Relaxed structures from a DFT study of interstitial Ar in Al7BN8 (Cm)

They can include metastable forms and reference structures, such as a clean host or a free molecule. Learned potentials proposed many of the starting structures, and made any amorphous part.

A periodic cell (Al42ArB6N48, charge +1, net moment 1 μB), relaxed in DD-RSH-CAM with forces of up to 0.11 eV/Å left:
97
Lattice="9.7657 0 0.0055 4.8829 -9.1373 0.0027 -0.0177 0 -10.5579" pbc="T T T"
Al 5.01 -6.106 -10.523
Al 9.756 -6.107 -10.548
N 12.9 -6.074 -10.543
Al 4.913 -3.069 -10.543
Al 9.915 -3.054 -10.539
N 8.016 -3.001 -10.473
N 3.169 -0.001 -10.545
Al 7.396 -1.338 -9.922
Al 12.28 -7.562 -9.663
Al 2.474 -4.598 -9.652
Al 2.591 -1.526 -9.713
N 10.515 -1.514 -9.742
N 5.494 -7.656 -9.627
Al 7.379 -7.678 -9.628
N 10.404 -7.599 -9.632
N 5.486 -4.563 -9.596
Al 7.355 -4.556 -9.605
N 10.34 -4.601 -9.615
N 5.552 -1.541 -9.619
N 8.383 -0.375 -8.505
Al 10.178 -1.339 -7.979
Al 4.908 -7.637 -7.864
Al 9.86 -7.635 -7.862
N 7.969 -7.818 -7.78
N 12.769 -7.213 -7.784
Al 4.872 -4.686 -7.842
N 2.979 -4.637 -7.795
Al 9.822 -4.57 -7.828
Al 4.967 -1.562 -7.838
N 3.054 -1.435 -7.807
N 7.85 -4.644 -7.67
Ar 7.791 -2.149 -7.579
N 5.831 -9.075 -6.967
B 7.404 -9.115 -6.95
Al 12.282 -8.799 -7.032
N 5.523 -6.161 -6.969
N 10.56 -6.074 -6.992
B 12.205 -5.996 -7.009
Al 2.467 -3.039 -6.966
N 10.354 -2.965 -7.035
N 5.602 -0.037 -7.015
Al 7.352 -6.287 -6.914
N 5.647 -3.262 -6.892
B 7.111 -3.698 -6.645
N 12.735 -6.086 -5.392
N 3.029 -0.044 -5.382
Al 4.863 -6.138 -5.254
N 7.802 -3.271 -5.308
Al 9.752 -3.1 -5.273
Al 0.147 -0.033 -5.264
Al 4.915 -0.043 -5.279
N 8.024 -0.05 -5.344
N 7.999 -6.177 -5.2
Al 9.878 -6.128 -5.24
N 3.084 -3.077 -5.238
Al 4.939 -3.125 -5.165
N 10.393 -7.677 -4.368
Al 12.268 -7.664 -4.399
Al 2.485 -1.585 -4.354
N 5.497 -1.553 -4.367
N 10.359 -1.59 -4.371
Al 7.363 -1.549 -4.391
Al 7.381 -7.656 -4.321
N 5.501 -7.638 -4.349
N 5.471 -4.666 -4.292
Al 2.476 -4.569 -4.345
N 10.364 -4.58 -4.347
Al 7.348 -4.752 -4.224
N 12.811 -7.727 -2.597
Al 4.969 -7.646 -2.578
Al 9.847 -7.617 -2.584
Al 9.857 -4.608 -2.558
Al 4.976 -1.555 -2.576
Al 9.849 -1.534 -2.584
N 7.936 -1.436 -2.575
N 7.933 -7.507 -2.491
Al 4.947 -4.586 -2.526
N 3.037 -4.445 -2.511
N 3.053 -1.676 -2.52
N 7.937 -4.747 -2.438
B 12.241 -9.067 -1.81
N 5.717 -0.007 -1.769
N 5.723 -6.12 -1.707
B 7.352 -6.12 -1.672
N 10.442 -6.118 -1.703
Al 12.277 -6.104 -1.708
B 2.481 -3.073 -1.729
N 5.575 -3.063 -1.7
Al 7.412 -3.065 -1.691
N 10.605 -3.071 -1.736
N 0.685 -0.02 -1.739
Al 2.519 -0.024 -1.7
N 12.771 -9.029 -0.364
N 7.873 -6.106 -0.076
N 3.04 -3.079 -0.141
Al 9.924 -9.122 0.006
Al 0.021 -0.003 -0.024

A periodic cell (Al42ArB6N48), relaxed in DD-RSH-CAM with forces of up to 0.11 eV/Å left:
97
Lattice="9.7657 0 0.0055 4.8829 -9.1373 0.0027 -0.0177 0 -10.5579" pbc="T T T"
Al 14.606 -9.132 -10.509
Al 5.02 -6.107 -10.523
Al 9.787 -6.126 -10.537
N 12.91 -6.121 -10.517
Al 4.92 -3.065 -10.537
Al 9.924 -3.056 -10.533
N 8.025 -3.002 -10.469
N 3.19 -0.009 -10.54
Al 7.44 -1.317 -9.889
Al 2.592 -1.525 -9.693
N 10.527 -1.522 -9.74
Al 7.401 -7.676 -9.63
Al 12.359 -7.67 -9.594
N 5.544 -7.627 -9.643
N 10.44 -7.617 -9.624
Al 2.482 -4.628 -9.64
N 5.491 -4.561 -9.597
Al 7.363 -4.56 -9.61
N 10.349 -4.607 -9.613
N 5.574 -1.546 -9.616
N 8.451 -0.231 -8.598
Al 10.058 -1.293 -8.008
Al 4.849 -7.686 -7.91
Al 9.886 -7.631 -7.858
N 7.988 -7.818 -7.779
Al 4.861 -4.701 -7.842
N 2.969 -4.608 -7.785
Al 9.813 -4.555 -7.828
Al 4.974 -1.561 -7.841
N 3.077 -1.425 -7.8
N 12.734 -7.155 -7.722
N 7.846 -4.65 -7.684
Ar 7.742 -2.146 -7.559
Al 12.317 -8.808 -7.075
N 5.838 -9.084 -6.976
B 7.406 -9.123 -6.966
N 5.505 -6.189 -6.983
N 10.539 -6.048 -6.976
B 12.188 -5.971 -6.979
Al 2.443 -3.007 -6.973
N 10.325 -2.938 -7.044
N 5.621 -0.04 -7.016
Al 7.335 -6.294 -6.927
N 5.624 -3.268 -6.895
B 7.113 -3.676 -6.669
N 12.727 -6.062 -5.363
N 8.027 -0.052 -5.358
N 3.031 -0.042 -5.379
Al 4.856 -6.144 -5.264
N 7.8 -3.269 -5.306
Al 9.747 -3.089 -5.274
Al 0.151 -0.031 -5.277
Al 4.919 -0.041 -5.288
N 7.983 -6.174 -5.203
Al 9.861 -6.118 -5.236
N 3.066 -3.071 -5.236
Al 4.923 -3.129 -5.174
N 10.389 -7.672 -4.376
Al 12.267 -7.66 -4.417
N 5.492 -1.559 -4.376
Al 7.362 -1.554 -4.408
N 10.361 -1.582 -4.364
Al 7.378 -7.658 -4.321
N 5.501 -7.641 -4.346
N 5.464 -4.665 -4.295
Al 2.467 -4.562 -4.327
N 10.353 -4.572 -4.34
Al 2.482 -1.578 -4.348
Al 7.34 -4.746 -4.228
Al 4.968 -7.658 -2.571
N 12.81 -7.734 -2.618
Al 9.845 -7.622 -2.59
Al 4.97 -1.56 -2.583
N 7.934 -1.453 -2.604
Al 9.848 -1.527 -2.573
N 7.933 -7.511 -2.49
Al 4.947 -4.59 -2.526
Al 9.856 -4.61 -2.549
N 3.036 -4.455 -2.494
N 3.05 -1.68 -2.514
N 7.937 -4.747 -2.438
B 12.234 -9.088 -1.84
N 5.704 -0.015 -1.792
N 5.726 -6.118 -1.71
B 7.36 -6.119 -1.672
N 10.447 -6.126 -1.704
Al 12.285 -6.134 -1.688
B 2.483 -3.082 -1.715
N 5.575 -3.064 -1.701
Al 7.414 -3.058 -1.687
N 10.606 -3.075 -1.732
N 0.676 -0.022 -1.708
Al 2.511 -0.027 -1.683
N 12.749 -9.06 -0.43
N 7.901 -6.105 -0.083
N 3.044 -3.09 -0.131
Al 9.954 -9.13 0.005

A periodic cell (Al42ArB6N48, charge -1, net moment 1 μB), relaxed in DD-RSH-CAM:
97
Lattice="9.7657 0 0.0055 4.8829 -9.1373 0.0027 -0.0177 0 -10.5579" pbc="T T T"
Al 4.879 -9.127 -10.529
N 8.066 -9.118 -10.531
Al 9.928 -9.114 -10.525
Al 5.048 -6.106 -10.528
Al 9.766 -6.094 -10.532
N 12.948 -6.104 -10.536
Al 4.956 -3.042 -10.532
Al 7.442 -4.691 -9.801
Al 7.447 -1.361 -9.83
Al 2.569 -4.587 -9.687
N 10.502 -4.576 -9.734
Al 2.58 -1.501 -9.683
N 10.514 -1.511 -9.737
N 5.545 -7.631 -9.626
Al 7.438 -7.616 -9.592
N 10.425 -7.589 -9.617
Al 12.327 -7.608 -9.601
N 5.551 -4.547 -9.593
N 5.563 -1.534 -9.596
N 8.349 -0.562 -8.411
N 8.298 -5.4 -8.35
Al 9.942 -4.7 -7.976
Al 9.964 -1.364 -7.984
Al 4.912 -7.666 -7.873
Al 9.807 -7.576 -7.856
Ar 7.707 -2.932 -7.918
N 3.014 -4.629 -7.802
Al 4.91 -4.633 -7.818
N 3.042 -1.461 -7.803
Al 4.935 -1.492 -7.814
N 7.929 -7.931 -7.724
N 12.801 -7.245 -7.739
Al 12.3 -8.908 -7.065
N 10.297 -3.033 -7.071
N 5.792 -9.128 -6.971
N 10.466 -9.127 -6.996
Al 7.395 -6.229 -7.028
N 5.545 -6.138 -6.998
N 10.657 -6.091 -6.969
B 12.239 -6.034 -6.986
Al 2.423 -3.04 -6.985
B 2.486 -0.015 -6.973
N 5.474 -3.08 -6.782
B 6.8 -3.468 -6.243
N 12.765 -6.048 -5.361
N 3.005 -0.045 -5.369
Al 9.774 -9.135 -5.279
N 12.882 -9.133 -5.311
Al 4.884 -6.099 -5.281
N 8.014 -6.129 -5.269
Al 9.886 -6.096 -5.267
Al 9.721 -3.055 -5.301
Al 0.116 -0.005 -5.281
N 7.759 -3.056 -5.195
N 2.973 -3.045 -5.212
Al 4.783 -3.037 -5.072
N 5.501 -7.604 -4.369
Al 7.381 -7.625 -4.39
N 10.392 -7.636 -4.369
Al 12.267 -7.619 -4.403
N 10.33 -4.546 -4.36
N 10.322 -1.553 -4.365
Al 7.347 -4.7 -4.299
Al 2.437 -4.556 -4.332
N 5.455 -4.6 -4.316
Al 2.431 -1.539 -4.333
N 5.452 -1.489 -4.319
Al 7.329 -1.427 -4.329
N 12.811 -7.714 -2.59
Al 4.963 -7.632 -2.591
Al 9.845 -7.598 -2.592
N 7.928 -7.516 -2.573
Al 9.845 -4.592 -2.568
Al 9.838 -1.498 -2.573
N 7.931 -4.721 -2.52
Al 4.954 -4.571 -2.534
N 3.042 -4.433 -2.509
N 3.04 -1.655 -2.51
Al 4.954 -1.516 -2.539
N 7.925 -1.373 -2.546
B 12.251 -9.071 -1.781
B 7.372 -6.151 -1.759
N 10.619 -3.044 -1.768
N 5.563 -9.129 -1.718
Al 7.398 -9.127 -1.683
N 10.592 -9.118 -1.747
N 5.713 -6.107 -1.746
N 10.449 -6.102 -1.717
Al 12.284 -6.102 -1.689
B 2.494 -3.043 -1.731
N 5.579 -3.042 -1.71
Al 7.419 -3.041 -1.732
N 12.768 -9.042 -0.336
N 7.886 -6.169 -0.305
N 3.087 -3.043 -0.154
N 8.07 -3.03 -0.004
Al 9.972 -3.042 -0.013

A periodic cell (Al42ArB6N48, charge -2), relaxed in DD-RSH-CAM with forces of up to 0.11 eV/Å left:
97
Lattice="9.7657 0 0.0055 4.8829 -9.1373 0.0027 -0.0177 0 -10.5579" pbc="T T T"
Al 4.881 -9.124 -10.524
N 8.058 -9.098 -10.513
Al 9.921 -9.108 -10.514
Al 5.052 -6.104 -10.526
Al 9.747 -6.086 -10.512
N 12.949 -6.103 -10.534
Al 4.962 -3.038 -10.53
Al 7.446 -4.682 -9.817
Al 7.45 -1.359 -9.829
Al 2.577 -4.582 -9.685
N 10.515 -4.564 -9.743
Al 2.584 -1.49 -9.671
N 10.513 -1.511 -9.734
N 5.539 -7.629 -9.626
N 10.415 -7.585 -9.609
Al 12.314 -7.602 -9.597
N 5.555 -4.546 -9.593
N 5.568 -1.53 -9.598
Al 7.438 -7.578 -9.539
N 8.34 -5.452 -8.417
N 8.355 -0.552 -8.411
Al 9.953 -4.699 -7.984
Ar 7.721 -2.929 -7.952
Al 9.965 -1.371 -7.977
Al 4.905 -7.68 -7.872
Al 9.757 -7.553 -7.843
N 3.006 -4.634 -7.805
Al 4.915 -4.63 -7.799
N 3.049 -1.468 -7.809
Al 4.945 -1.51 -7.803
N 7.903 -7.896 -7.692
N 12.783 -7.249 -7.745
Al 12.285 -8.904 -7.068
N 10.303 -3.038 -7.069
B 7.36 -9.111 -6.962
N 10.453 -9.119 -6.998
N 5.492 -6.173 -7.001
N 10.653 -6.087 -6.964
B 12.23 -6.039 -6.995
Al 2.434 -3.04 -6.984
N 0.904 0 -6.968
Al 7.345 -5.951 -6.948
N 5.485 -3.093 -6.81
B 6.842 -3.687 -6.297
N 12.758 -6.055 -5.354
N 3.004 -0.055 -5.358
N 12.883 -9.131 -5.316
Al 4.874 -6.106 -5.282
Al 9.901 -6.107 -5.254
Al 9.701 -3.065 -5.299
Al 0.116 -0.011 -5.28
Al 4.888 0 -5.282
N 8.054 -6.169 -5.22
N 7.767 -3.056 -5.208
N 2.993 -3.048 -5.212
Al 4.821 -3.042 -5.109
N 5.497 -7.612 -4.363
Al 7.381 -7.638 -4.39
N 10.405 -7.65 -4.356
Al 12.272 -7.627 -4.398
N 10.347 -4.549 -4.356
N 10.328 -1.559 -4.366
Al 7.332 -1.449 -4.359
Al 7.353 -4.7 -4.346
Al 2.449 -4.554 -4.332
N 5.447 -4.608 -4.314
Al 2.438 -1.547 -4.334
N 5.453 -1.492 -4.322
N 12.811 -7.713 -2.584
Al 4.962 -7.632 -2.589
Al 9.841 -7.6 -2.586
N 7.925 -7.524 -2.568
Al 9.839 -4.596 -2.573
Al 9.837 -1.497 -2.578
N 7.922 -1.368 -2.559
N 7.925 -4.721 -2.538
Al 4.956 -4.571 -2.539
N 3.042 -4.431 -2.502
N 3.04 -1.653 -2.502
Al 4.956 -1.516 -2.544
B 12.252 -9.073 -1.78
B 7.371 -6.148 -1.768
Al 7.419 -3.043 -1.753
N 10.619 -3.043 -1.772
N 5.56 -9.131 -1.715
Al 7.398 -9.121 -1.668
N 10.588 -9.119 -1.74
N 5.705 -6.108 -1.748
N 10.442 -6.102 -1.708
Al 12.279 -6.099 -1.684
B 2.499 -3.04 -1.728
N 5.58 -3.042 -1.712
N 12.769 -9.039 -0.334
N 7.876 -6.16 -0.322
N 3.093 -3.035 -0.151
N 8.074 -3.023 -0.027
Al 9.975 -3.037 -0.019

A periodic cell (Al42ArB6N48, charge +4), relaxed in DD-RSH-CAM with forces of up to 0.23 eV/Å left:
97
Lattice="9.7657 0 0.0055 4.8829 -9.1373 0.0027 -0.0177 0 -10.5579" pbc="T T T"
Al 4.957 -6.162 -10.552
Al 9.863 -9.134 -10.54
N 3.122 -0.01 -10.548
Al 7.186 -4.596 -10.207
Al 2.575 -4.531 -9.866
Al 7.335 -1.514 -9.902
Al 7.331 -7.695 -9.66
Al 12.21 -7.573 -9.658
N 5.463 -4.567 -9.658
N 10.465 -4.628 -9.664
Al 2.51 -1.515 -9.731
N 10.398 -1.527 -9.687
N 5.447 -7.674 -9.617
N 10.347 -7.605 -9.61
N 5.482 -1.562 -9.629
N 7.909 -1.241 -8.055
N 2.992 -4.343 -8.027
Al 9.801 -7.684 -7.859
Al 4.878 -7.626 -7.87
Ar 8.177 -4.899 -7.949
Al 10.83 -4.66 -7.872
Al 4.861 -4.575 -7.886
Al 4.889 -1.503 -7.871
Al 10.21 -1.52 -7.904
N 7.901 -7.858 -7.801
N 2.969 -1.343 -7.807
N 12.757 -7.462 -7.726
N 7.676 -2.401 -7.659
N 5.684 -9.109 -6.996
N 5.46 -6.096 -7
N 10.43 -3.08 -6.994
B 2.477 -0.037 -7.01
N 5.51 -0.046 -6.976
Al 12.193 -9.015 -6.895
N 10.651 -6.241 -6.922
N 5.596 -3.057 -6.872
Al 2.558 -2.917 -6.931
Al 7.147 -6.634 -6.729
B 12.117 -6.518 -6.722
B 7 -2.88 -6.463
N 12.702 -6.196 -5.369
N 2.949 -0.033 -5.408
N 7.769 -3.108 -5.26
Al 9.742 -3.088 -5.273
N 7.962 -6.162 -5.221
Al 4.819 -6.134 -5.243
Al 9.837 -6.146 -5.203
N 3.065 -3.082 -5.213
N 7.982 -0.053 -5.239
Al 0.099 -0.037 -5.242
Al 4.84 -0.046 -5.245
Al 4.886 -3.086 -5.102
N 5.483 -7.625 -4.366
N 10.317 -4.588 -4.366
N 10.329 -1.587 -4.368
Al 7.359 -7.667 -4.276
N 10.342 -7.69 -4.335
Al 12.211 -7.724 -4.283
N 5.431 -4.655 -4.328
Al 7.296 -4.705 -4.284
Al 12.188 -4.579 -4.341
Al 2.437 -1.576 -4.344
N 5.466 -1.528 -4.322
Al 7.328 -1.47 -4.265
Al 4.941 -7.658 -2.577
Al 9.823 -7.634 -2.553
Al 9.828 -4.611 -2.569
Al 4.93 -1.545 -2.55
Al 9.838 -1.532 -2.575
N 12.791 -7.768 -2.511
N 7.909 -7.524 -2.501
N 7.904 -4.748 -2.5
Al 4.922 -4.599 -2.546
N 3.015 -4.469 -2.537
N 3.017 -1.664 -2.544
N 7.924 -1.38 -2.505
B 7.339 -6.188 -1.751
N 10.583 -3.069 -1.755
B 2.45 -3.037 -1.775
Al 7.401 -3.033 -1.803
B 12.216 -9.107 -1.719
N 5.707 -6.131 -1.724
N 10.418 -6.121 -1.716
Al 12.248 -6.119 -1.722
N 5.565 -3.075 -1.723
N 0.658 -0.021 -1.728
Al 2.487 -0.034 -1.703
N 5.702 -0.017 -1.723
N 12.742 -9.096 -0.178
N 7.876 -6.182 -0.178
N 3.012 -3.005 -0.249
Al 9.79 -6.111 -0.001
N 12.904 -6.121 0.002
N 8.039 -3.061 -0.042
Al 9.932 -3.093 0.007
Al 4.872 -3.031 -0.035
Al 9.759 -0.019 -0.024
